First-principles data

1. cubic Er4RhIn [No. 216]: r²SCAN first-neighbor distance r(Er–Rh) 2.78 Å, shortest In–In distance 3.16 Å, first-neighbor distance r(Er–In) 3.19 Å
2. Y3Zn4Sn4 [Immm]: r²SCAN first-neighbor distance r(Zn–Sn) 2.52 Å, first-neighbor distance r(Y–Sn) 3.24 Å, first-neighbor distance r(Y–Zn) 3.31 Å
3. hexagonal ScMg2Zn6 [No. 191]: r²SCAN shortest Zn–Zn distance 2.51 Å, first-neighbor distance r(Mg–Zn) 2.94 Å, first-neighbor distance r(Sc–Zn) 2.94 Å
4. rhombohedral PbSn4S8 [No. 166]: r2SCAN+rVV10 first-neighbor distance r(Sn–S) 2.61 Å, first-neighbor distance r(Pb–S) 2.92 Å